DFT results

Formula  Space group  Case  Theory  Result  measured
(100) BaPbSn₂O₆ surface  #121  t_film = 11.7 Å  DFT (PBE)  average nearest-neighbor distance 2.166 Å; vertical distance between the film's topmost and bottommost nuclei 11.04 Å; smallest interatomic separation 1.971 Å  -
GeO2  -  (0001) film, about 10 Å thick, with Se for the outermost O  r2SCAN+D3(BJ)  CBM depth below vacuum 5.41 eV  -
CuFe  R-3m  (11-20) surface, 6.2 Å film  EAM (force field)  surface energy σ 1.70 J m-2  -
B20 osmium monosilicide  -  -  DFT (PBEsol)  calculated band gap 0.50 eV  band gap = 0.34 eV (cubic FeSi type, 300 K)